GdAl3 (P63/mmc): theory against experiment

Density: calculated: r²SCAN 4.97 g/cm³ | measured: 4.96 g/cm³ (hexagonal); 4.979 g/cm³ (X-ray density)